Computed values

HSE06 + transition-state theory with r2SCAN prefactors predicts that interstitial H in amorphous InGaZnO4 of low density (5.53 g/cm³) (168-atom sample no. 1) (remark: a learned potential made the glass; the activation energy is too high, to judge by measurements) has a log10 of the defect's diffusivity in cm²/s (charge +1, at 100 °C) of -16.6, a log10 of the defect's diffusivity in cm²/s (charge +1, at 200 °C) of -13.2, a log10 of the defect's diffusivity in cm²/s (charge +1, at 300 °C) of -11.1 and a log10 of the defect's diffusivity in cm²/s (charge +1, at 400 °C) of -9.6.